r2SCAN meta-GGA gives the (010) surface of ZnGaON (space group Pmc21) a surface formation energy of 0.8 J m⁻².
r2SCAN meta-GGA predicts that the (21-31) surface of Pb2FeOsO6 (space group R3) has a surface formation energy of 0.8 J m⁻².
r2SCAN meta-GGA predicts that the (0001) surface plane of CaZrSe2 (space group R-3m, #166) (remark: perhaps lowered by a distortion) has a surface formation energy of 0.8 J m⁻².
r2SCAN meta-GGA predicts that the (10-11) surface plane of SrPbHg6Ti8O24 (space group R-3, #148) has a surface formation energy of 0.9 J m⁻².
r2SCAN+rVV10 predicts that the (01-15) surface plane of TlPb2BiSe4 (space group R-3m, #166) has a surface formation energy of 0.4 J m⁻².
r2SCAN meta-GGA predicts that the (10-10) surface of W3MoRe2C6 (space group P-6) has a surface formation energy of 3.7 J m⁻².
r2SCAN meta-GGA predicts that the (110) surface plane of Ga4Bi3As (space group I-42m, #121) has a surface formation energy of 0.5 J m⁻².
r2SCAN meta-GGA predicts that the (71-1) surface of TlTaO3F2 (space group Cc) (remark: perhaps lowered by a distortion) has a surface formation energy of 0.8 J m⁻².
r2SCAN meta-GGA gives the (101) surface plane of CdGa2SnP4 (space group P-42m, #111) (remark: may be polar) a surface formation energy of 0.8 J m⁻².
r2SCAN+rVV10 predicts that the (230) surface plane of CdGa2GeAs4 (space group Pmn2_1, #31) has a surface formation energy of 0.7 J m⁻².
r2SCAN meta-GGA gives the (001) surface plane of Al3BS6 (space group P2_1/c, #14) a surface formation energy of 0.4 J m⁻².
r2SCAN meta-GGA gives the (-111) surface plane of Ba3Al6Si2O16 (space group P1, #1) a surface formation energy of 1.3 J m⁻².